Computed values

Compound  Space group  System  Functional  Remark  Result
argutite (germanium dioxide)  -  point defect N_O, total magnetization (μB): 0 for q = +5, 1 for q = +4, metastable minimum for q = +5  DD-r2SCAN  it has rearranged away from the named sites; the same atoms are lower as another defect; an unsure charge correction; such values missed their lab check  luminescence band width at 0 K for capture of an electron by the defect with charge +5 0.69 eV
clean (110) surface of molybdenum  -  band of the in-plane vibration of H bonded to three Mo (the higher in wavenumber of 2 such; one mode per cell) at the reacting site after the step AlHMe2 → AlMe2* + H*, simulation cell of 1.1 nm²  rev-vdW-DF2  such values missed their lab check in r2SCAN+rVV10; the product may have lower forms  wave number (harmonic) 803 1/cm
Ta2N (ditantalum nitride)  P-3m1  substrate-free layer, 1.47 nm thick, parallel to the (0001) plane, 9 atomic layers thick, terminated on each side by Ta 1.26 Å above the next N plane before relaxation, current in the [1-100] direction at 300 K  r2SCAN meta-GGA  not checked against measurements  conductance per unit width in the ballistic limit 8.59 G₀/nm; ballistic conductance per unit cross-sectional area 0.453 ×10¹⁵ S/m²; ratio of ballistic conductance per cross-sectional area to that of the bulk 0.642; bulk-normalized conductivity (CRTA, same τ as bulk) 0.466
TiN/o-Hf0.5Zr0.5O2/TiN stack in short circuit ((001)-oriented Pca2_1 film, Ti-terminated (111) electrodes)  -  8 cation planes thick, ordered alloy, rock-salt TiN strained to fit the film, abrupt single-domain model, polarization counted from cubic fluorite, polarized from bottom to top, with one added O atom between cation planes 1 and 2 from the bottom, one per 79 Å², neutral cell, planes counted from the interface that the polarization points away from  r2SCAN+rVV10  not checked against measurements; the film became distorted at an interface  defect-induced band-edge shift in cation plane 7 (referenced to EF) 0.08 eV; defect-induced band-edge shift in cation plane 8 (referenced to EF) 0.02 eV
gas-phase dissociative ionization e⁻ + ScPhCl2 → ScCl2 + Ph⁺ + 2 e⁻  -  -  B2GP-PLYP-D3(BJ)//ωB97X-D3(BJ)  not checked against measurements  0 K thermochemical threshold energy 11.86 eV
Ni2Al3  P-3m1  point defect N_i, other low-lying N configuration, 4 Al nearest neighbours, Ni atoms displaced from ideal positions, 1.32 Å to nearest ideal Ni site  PBEsol on rescaled r2SCAN geometries  not checked against measurements; the lowest interstitial has a host atom off its site, which may take a high barrier to reach  E − E_min, E_min being r2SCAN's most stable N site (4 Al neighbours, host Ni off its ideal sites), without zero-point correction 0.01 eV
hydroxylated monoclinic HfO2(-111), with 2.3 terminal OH and 2.3 bridging OH per nm²  -  N atom (in C7H12NOZr; bonded to 2 C and Zr, and to Hf of the surface) of the adsorbed product of the step O-Zr(C5H5)(NMe2)2* + H2O → O-Zr(C5H5)(NMe2)(OH)* + HNMe2 (earlier: ZrCp(NMe2)3 binds at O-H and loses NMe2 as HNMe2), coverage 0.76 per nm²  r2SCAN+rVV10  the product may have lower forms  minimum N–C bond length 1.47 Å; longest N–C bond 1.48 Å; bond length d(N-Zr) 2.21 Å; N–Hf bond length to the surface 2.42 Å; perpendicular height above the outermost heavy atom of the adsorbate-free substrate 0.7 Å
ordered Mg0.25Zn0.75Se  P-43m  point defect La_Mg, ordered alloy, elemental reference states for all atomic chemical potentials  r2SCAN with HSE06 band edges  not checked against measurements  defect formation energy at mid-gap -0.66 eV; stable charge state q at midgap EF 1 e
transition state of fluorine in-diffusion at the Si–Ti-terminated TiSi(210) surface  -  axes b < c < a, 1.0 F atoms/nm², between its most stable site up to 2.15 Å deep and that 2.15 to 4.3 Å deep  rev-vdW-DF2  the saddle leads to a state with a displaced host atom  vibrational wavenumber of F in the frozen host (lower of two modes normal to the path) 414 1/cm; higher of the two F vibrational frequencies perpendicular to the path (host atoms fixed) 454 1/cm
β-Si3N4(0001) with 6.0 NH2 and 6.0 NH per nm²  -  band of the bend of NH bonded to two Si (the 3rd highest in wavenumber of 3 such; one mode per cell) at the reacting site after the step N-H* + SiMe3Cl → N-SiMe2Cl* + CH4, 1.5 nm² cell  rev-vdW-DF2  not checked against measurements; the product may have lower forms  IR intensity per cell with the field normal to the surface 0.6 km/mol
an O vacancy holding one H in amorphous Sn-Zn oxide (Sn:Zn = 1:1)  -  mean over sites, Fermi level at the conduction band minimum, against ½O2 and ½H2  r2SCAN meta-GGA  a learned potential made the glass; not checked against measurements  energy of formation for charge state +1 2.96 eV
α-alumina  -  point defect W_i, net magnetization 0 μB (q = 0), 1 μB (q = -1)  r2SCAN meta-GGA  a lower electronic state was found; one charge is never the lowest (negative U); one vibration describes it poorly; from an extrapolated curve; such values missed their lab check  Huang–Rhys factor on the q = -1 potential energy surface, starting from the q = 0 structure 43
TiN (titanium nitride)  Fm-3m  atomic F adsorbate on the (100)-oriented surface, unreconstructed vicinal (501) surface, steps along [010], terrace width 10.5 Å, one F per 8.4 Å of step length, F at a step site, bound to 1 step-edge Ti  DFT (PBEsol)  not checked against measurements; on a coarse k-mesh; may be a saddle  energy above the most favorable binding site at the step 0.37 eV
α-quartz silica  P3221  Mg_Si–Ga_Si pair, charge 0, spin 1/2, about C1 symmetry, nucleus: O with 1 O at 1.33 Å and 1 Si at 1.72 Å, 1.33 Å from the atom with the most spin  HSE06 hybrid DFT  -  ¹⁷O hyperfine coupling (Axx + Ayy + Azz)/3 -30.8 MHz; anisotropic part b of the ¹⁷O hyperfine interaction (A∥ = a_iso + 2b) -59.4 MHz; oxygen-17 quadrupole coupling constant (QCC) -13.7 MHz; quadrupole asymmetry parameter 0.31; net spin within the atom's Voronoi cell 0.317 electrons; PAW-sphere s spin population of the atom 0.005 electrons
Ti diffusion along the (21-31) twin boundary in hcp Ru  -  -  r2SCAN meta-GGA  this method missed its lab check; may depend on the cell's width  Q along [-12-1-3] (formation + migration) 2.73 eV; activation energy including any defect formation (in the plane, perpendicular to [-12-1-3]) 3.00 eV; minimum activation energy over directions, referenced to bulk diffusion -2.33 eV; activation energy in the easiest direction minus the bulk value, plus the segregation energy -2.82 eV
dissociation step *Al(CH3)2 → *Al(CH3) + *CH3 on the (111) facet of Pt  -  -  harmonic transition-state theory on RPBE//rev-vdW-DF2  no saddle, as the path falls straight to the products; a reactant or product has no intact minimum  log10 of the reverse reaction rate per site in s⁻¹ at unit coverages and 300 °C 7.8
Cu2Al3  P-3m1  free-standing 0.47 nm diameter [2-1-10] nanowire, 5 atoms per repeat, as Al3Cu2  r2SCAN meta-GGA  magnetic here, unlike the bulk, perhaps spuriously  average change in bond distances from the unrelaxed bulk cut to the optimized geometry -3.6 %; largest center-to-center distance between atoms across the nanowire 3.6 Å
amorphous In-Ga-Zn-O (In:Ga:Zn = 2:3:1)  -  Ga atom (with a share of the trapped electrons; neighbours O at 1.85, 1.95 and 2.01 Å; nearest metal In at 2.55 Å; 2.34 Å from the defect) at an O vacancy holding one H (charge -1; as H on metal; the missing O was bonded to 2 In, 1 Ga and 1 Zn; nearest metals In at 1.7 Å, Zn at 2.2 Å, Ga at 2.3 Å, In at 3.1 Å and Ga at 3.4 Å)  r2SCAN meta-GGA  such values missed their lab check; a learned potential made the glass; it may ionize in a larger cell; metals trap two of the electrons, and in HSE06 such forms are almost never as stable as charge +1  gallium-71 quadrupolar coupling C_Q -26.4 MHz; η (EFG) 0.42
transition state of the gas-phase oxidative addition Ru(cymene) + HF → RuH(cymene)F  -  triplet path; cymene: p-cymene  ωB97X-D3(BJ)  -  magnitude of ν_imag 1050 1/cm; overall charge on the first reactant's atoms by Hirshfeld (stockholder) partitioning 0.25 e; spin density summed over the first reactant's atoms 1.84
(10-10) facet of LaCl3  -  reaction La(tfac)2* + Cl* → La vacancy + LaCl(tfac)2(g) (tfac = trifluoroacetylacetonate) at a top La atom (originally bonded to 8 Cl), cell area 1.96 nm²  HSE06-D3(BJ)//r2SCAN+rVV10  not checked against measurements  desorption energy of the etching product 4.44 eV
GaN (gallium nitride)  -  point defect Mo_i, charge +2, spin 1, about Cs symmetry, nucleus: Ga with 4 N at 1.91 to 1.99 Å, 3.87 Å from the atom with the most spin, mean of 2 alike  r2SCAN on HSE06 geometries  the isotropic part lacks core polarization; in a test radical the isotropic part was over 25% off the all-electron value  isotropic hyperfine parameter a(⁶⁹Ga) 8.20 MHz; dipolar hyperfine coupling T(⁶⁹Ga) (A∥ = A_iso + 2T) 0.62 MHz
amorphous In-Ga-Zn-O (In:Ga:Zn = 4:1:1)  -  In atom (bonded to 6 O at 2.09 to 2.52 Å), pristine structure from quench run 5  r2SCAN with semicore states  such values missed their lab check, which had only other elements; a learned potential made the glass; the sign means little, as η is near 1  ¹¹⁵In C_Q -203 MHz
the reaction RuO4* → RuO3* + O* on Al/Ru-terminated RuAl(110)  -  -  RPBE//rev-vdW-DF2  it probably has a faster way to split; further bonds break past the saddle  forward barrier Ea,fwd, referenced to the adsorbed reactant 0.25 eV; ETS relative to the gas-phase reactant -3.86 eV
aqueous speciation reaction [Ti(OH)4(H2O)2] + NH3 = [Ti(NH3)(OH)4(H2O)] + H2O  -  -  r2SCAN-D4/SMD//B3LYP-D4 with no outer waters  not checked against measurements, and ωB97M-V/SMD's mean absolute error on binding constants is 9.3 log units  log10 equilibrium constant (25 °C) 3.1
amorphous In-Ga-Zn-O (In:Ga:Zn = 5:1:3)  -  In atom (neighbours O at 2.13, 2.18, 2.19, 2.20 and 2.60 Å; nearest metal Zn at 3.06 Å; 2.04 Å from the defect) with the most spin in its sphere at an O vacancy with one H 2.4 Å away (charge 0; as H on metal; the missing O was bonded to 2 In, 1 Ga and 1 Zn; the metals nearest to the vacant site are In at 2.0 Å, In at 2.0 Å, In at 2.6 Å, In at 3.3 Å and Ga at 3.5 Å)  r2SCAN meta-GGA  not checked against measurements; a learned potential made the glass; the structure isn't a minimum in HSE06; it may ionize in a larger cell; this method's Ga and In couplings were 30 to 70% too small in two measured radicals; the isotropic part lacks core polarization; this form is never the stable one in HSE06  ¹¹⁵In Fermi contact hyperfine coupling 2819 MHz; ¹¹⁵In HFCC (smallest-magnitude principal component) 2772 MHz; ¹¹⁵In HFCC (intermediate-magnitude principal component) 2773 MHz; principal hyperfine parameter Aii of ¹¹⁵In (largest in magnitude) 2913 MHz
bare amorphous InGaZnO4  -  band of the antisymmetric C-H stretch of CH3 bonded to two Zn (the higher in wavenumber of 2 such; one mode per cell) at the reacting site after the step AlMe2* → AlMe* + Me* (earlier: AlMe3 monomer dissociates at its bond to Me), 1.2 nm² cell  DFT (PBEsol)  one small patch, and a learned potential made the glass; the product may have lower forms  d_avg of the bonds involved in the stretching mode 1.103 Å
Si(OH)F2-CH3 + H2O2 reaction in water (Si–C bond oxidation, low-k OSG cluster model)  -  reactants plus 3 explicit H2O, etchant conc. 1 M, multistep oxidative route  DLPNO-CCSD(T)/CBS//B3LYP-D4 plus ωB97M-V/SMD solvation  this method missed its lab check; in ωB97M-V/SMD it lies below a neighboring minimum, so is no barrier from that side  first transition-state free energy with respect to infinitely separated reactants (silicon–oxygen bond formation and hydrogen transfer, 25 °C) 60.5 kJ/mol
clean (0001) surface of cobalt  -  surface Co atom (bonded to 9 Co, and to Cl of the adsorbate; 0.1 Å above the adsorbate-free surface's top heavy atom; one of 6 alike) beside the adsorbed product of the step SiH2Cl* → SiH2* + Cl* (earlier: SiH2Cl2 dissociates at its bond to Cl), 1.19 nm⁻² coverage  r2SCAN on r2SCAN+rVV10 geometries  the product may have lower forms  Bader charge on Co in the ground state 0.14 e; final-state Bader charge of Co, including the core-hole charge 0.01 e; site-resolved Co spin moment in the electronic ground state 1.87 Bohr magnetons; Co local spin moment in the core-ionized state 0.53 Bohr magnetons
W-for-Ni substitution at the Σ5 (210)[001] symmetric tilt grain boundary in NiAl of CsCl type  -  A = 0.73 nm² per solute  r2SCAN meta-GGA  not checked against measurements; the host has moments that may be an artifact  change in ideal work of separation per segregant atom, Rice-Wang thermodynamic model, segregant remaining at its as-fractured site (negative if embrittling) 0.40 eV; ΔW_sep (solute at its as-cleaved surface site) 0.09 J/m2; surface segregation energy from a substitutional site in bulk NiAl, solute left at its as-cleaved site (negative if bound) 0.04 eV
otherwise adsorbate-free GaP(110)  -  reaction H2(g) + Cl* → H* + HCl(g) (exchange with a surface group; the molecule's H atom bonds to the surface group's Cl atom, and the rest of the molecule stays on the surface) at a surface Ga atom, one P neighbour carrying H, 1.25 nm² slab cell  r2SCAN+rVV10  the saddle covers only part of the step; so low a frequency is only rough  lower limit of the transition-state imaginary vibrational frequency 99 1/cm
phosphosilicate glass (PSG) with P:Si = 1:8 (Si32P4O74 model)  -  reaction P-O + CH3OH → P-OCH3 + H-O of one molecule with one P-O bond, one typical scissile bond of 1.56 Å, first coordination shell of the attacked P: 4 O, of the leaving O: 1 P and 1 Si subtending 124°  r2SCAN+rVV10  the glass is a bond-switching model; the highest of 2 saddles; the H passes by way of another atom; a higher saddle may lie on the way  zero-point correction to ETS, with the free gas and the empty glass as reference -0.04 eV
bare anatase TiO2(101)  -  Si atom (bonded to 4 F, and to O of the surface) of intact adsorbed SiF4, coverage 0.86 per nm²  PBEsol ΔSCF on r2SCAN+rVV10 geometries  not checked against measurements; at best metastable, as a reacted form is lower  XPS chemical shift of Si 2p3/2 vs. Si bonded to 4 F in SiF4(g) -2.74 eV